Computed values

crystal  space group  theory  remark  energy of mixing from Nb2Co2GaSb and Nb2Co2GaBi in the I-42d structure [meV/atom]
Nb4Co4Ga2BiSb  I-4  LDA  doubtful: it includes the strain energy of another functional's geometry  1.754